r2SCAN ΔSCF run on non-crystalline In–Ga–Zn oxide with [In]:[Ga]:[Zn] = 2:3:1, O atom (of a hydroxyl; neighbours Ga at 1.91 Å (which has 4 O), In at 2.29 Å (6 O), In at 2.52 Å (4 O); H at 0.997 Å; 1.0 Å from the defect) at interstitial H (charge -1; as a hydroxyl; nearest metals Ga at 2.3 Å, Ga at 2.3 Å, Ga at 2.7 Å, In at 2.8 Å and In at 2.9 Å) (remark: a learned potential made the glass; metals trap two of the electrons, and in HSE06 such forms are almost never as stable as charge +1; without the cell's charged background, about 0.2 eV higher per unit of positive charge) finished: ΔE_B(O 1s) with respect to the pristine-film O average = 1.77 eV
RPBE ΔSCF on r2SCAN+rVV10 geometries run on bare TiN (100) substrate, Hf atom (in C4H12HfN2; bonded to 2 N, and to N of the surface) of the adsorbed product of the step Hf(NMe2)3* → Hf(NMe2)2* + NMe2* (earlier: Hf(NMe2)4 dissociates at its bond to NMe2), coverage 0.86 × 10¹⁴ cm⁻² (remark: not checked against measurements; the program warned about the relaxation's electronic state; the product may have lower forms; less sure for a transition metal in a compound) finished: ΔBE Hf 4f7/2 + φ (ref. Hf bonded to 4 N in gaseous Hf(NMe2)4, φ of the adsorbate-free surface) = -2.64 eV
r2SCAN on HSE06 geometries run on antiferrodistortive strontium titanium trioxide, Hg incorporated on the Ti sublattice, charge -1, spin 1/2, about C1 symmetry, nucleus: O with 1 Ti at 1.78 Å, 1 Hg at 2.24 Å and 3 Sr at 2.47 to 2.99 Å, 2.24 Å from the atom with the most spin (remark: this charge is never the stable one; some of the distortion may be the host's own) finished: C_Q(¹⁷O) = -1.47 MHz, ∫(ρ↑ − ρ↓) dV over the atom's Voronoi cell = -0.006 electrons
r2SCAN+rVV10 run on H-terminated GaN(000-1) apart from the reaction site, reaction C2H5* + H* → C2H6(g) (recombinative desorption) at two neighbouring top atoms (N-C2H5 and N-H), three-quarters of the surface atoms H-terminated, A = 1.05 nm² per cell (remark: its electronic state is in doubt) finished: TS distance between the C and H atoms that become bonded = 1.26 Å, TS bond length of the N–C bond that is cleaved = 4.01 Å, TS bond length of the N–H bond that is cleaved = 1.35 Å, lower bound on ν_imag at the transition state = 1225 1/cm
HSE06 on r2SCAN geometries run on a-GaZnO (Ga:Zn = 1:1), O atom (bonded to 1 Ga and 3 Zn at 1.90 to 2.03 Å), defect-free quenched configuration #3 (remark: such values missed their lab check; a learned potential made the glass) finished: ¹⁷O NMR quadrupolar coupling parameter C_Q = 3.07 MHz
HSE06 on r2SCAN geometries run on amorphous In-Ga-Zn oxide (In:Ga:Zn = 1:2:1), Ga atom (bonded to 4 O; 3.74 Å from the defect) at an O vacancy (charge +2; the missing O was bonded to 2 Ga and 1 Zn; nearest metals Ga at 2.5 Å, Zn at 2.7 Å, Ga at 2.7 Å, Ga at 2.9 Å and Ga at 3.1 Å) (remark: such values missed their lab check; a learned potential made the glass) finished: gallium-71 quadrupolar coupling C_Q = -23.8 MHz
rev-vdW-DF2 run on AlClI3 adsorbed on Al-terminated D023-ZrAl3(110) (remark: some starts fell apart, so it may be short-lived) finished: minimum adsorbate–surface I–Al distance = 2.89 Å, Al–Cl bond length in the adsorbate = 2.11 Å, length of the longest Al-I bond within the adsorbed species = 2.61 Å
PBEsol on r2SCAN geometries run on Ni3Si (trinickel silicide) (#221), interstitial Fe (remark: not checked against measurements; it pushes an atom of Ni off its site) finished: E_sol(Fe) vs. bulk Fe = 4.23 eV
rev-vdW-DF2//r2SCAN+rVV10 run on clean rutile GeO2(110) surface, etch step *OH + *OH → *O + H2O(g) (H2O forming from OH and a neighbouring OH; once the site has reacted with 2 HCl), simulation box with 1.07 nm² in-plane area (remark: not checked against measurements; a better way to the gas may need less; sensitive to the slab's thickness; the initial surface may have a lower form) finished: largest forward energy span between any two states of the reaction profile, including desorption = 2.95 eV
RPBE on r2SCAN geometries run on ScAl (#221), vacancy-assisted Ni migration, substituting for Al, as a complex with a vacant Al site (remark: not checked against measurements) finished: vacancy–solute binding energy, positive for attraction = 0.14 eV
B3LYP-D4/C-PCM run on reaction of Ge(SiH3)2(OH)–SiH3 (model compound for SiGe) with HF and the H3O⁺ ion that cleaves the Ge–Si linkage in water, direct mechanism with no adduct intermediate, 3 additional explicit waters, preformed etchant complex at 1 mol/L (remark: this method missed its lab check; ωB97M-V's barriers for Ge and SiGe are far above those from measured etch rates) finished: Gibbs free energy at 25 °C of the upper point relative to the lower point (points taken from the ωB97M-V barrier) = 164.8 kJ/mol
r2SCAN meta-GGA run on amorphous In-Zn oxide (In:Zn = 5:1), In atom (neighbours O at 2.12, 2.18, 2.19, 2.26, 2.31 and 2.46 Å; nearest metal In at 3.40 Å; 4.68 Å from the defect) at an O vacancy with one H 2.6 Å away (charge 0; as H on metal; the missing O was bonded to 3 In; the metals nearest to the vacant site are In at 2.0 Å, In at 2.1 Å, In at 2.3 Å, Zn at 3.3 Å and Zn at 3.3 Å) (remark: not checked against measurements; a learned potential made the glass; it may ionize in a larger cell; this method's Ga and In couplings were 30 to 70% too small in two measured radicals; the isotropic part lacks core polarization; this form is never the stable one in HSE06) finished: isotropic hyperfine constant A_iso of ¹¹⁵In = 101 MHz, principal value of A(¹¹⁵In) with the smallest magnitude = 99.0 MHz, second-strongest principal hyperfine coupling to the indium-115 nucleus = 99.0 MHz, largest-magnitude principal value of the ¹¹⁵In hyperfine tensor = 103 MHz